a-SiO2 (4.1 OH/nm²), surface O atom (bonded to H and Si, and to Hf of the adsorbate; donating an H bond to O; 1.3 Å below the adsorbate-free surface's top heavy atom; one of 2 alike) beside intact adsorbed HfCl4, at a coverage of 0.69/nm² | PBEsol ΔSCF on r2SCAN+rVV10 geometries (remark: its lab check passed, but had no case like this; one small patch, and a learned potential made the glass; the surface is metastable, as it has a lower form) | O 1s XPS binding energy referred to the vacuum level of the surface before adsorption and calibrated to a single measured peak: 538.98 eV | XPS chemical shift of O 1s from the substrate component: 0.81 eV